Formula  Symmetry  Method  Remark  Mixing energy relative to CuAlCOCl$_{4}$ and AgAlCOCl$_{4}$ in the P$\bar{1}$ structure [meV per atom]
CuAgAl2C2O2Cl8  P1  MACE-MPA-0+D3(BJ) (machine-learned potential)  doubtful  4.214